DFT results

Formula  Case  Theory  Remark  ΔE_vac vs. the unmodified surface (referenced to the potential deep in the slab) [eV]
bare TiO2-terminated tetragonal SrTiO3(001) after adsorption of 0.8 HBr per nm²  periodic surface cell, 1.21 nm² in area  rev-vdW-DF2//r²SCAN+rVV10  -  0.60
H-terminated Ge(110) (one H per top Ge) with 26.5 O per nm² adsorbed  periodic surface cell, 1.36 nm² in area  rev-vdW-DF2//r²SCAN+rVV10  a rebuilt layer, which a real surface needn't reach; r2SCAN+rVV10 missed its lab check on level shifts  1.50
restructured clean m-ZrO2(001) after adsorption of 5.6 HF molecules per nm²  periodic surface cell, 1.07 nm² in area  r²SCAN+rVV10  a rebuilt layer, which a real surface needn't reach  -0.65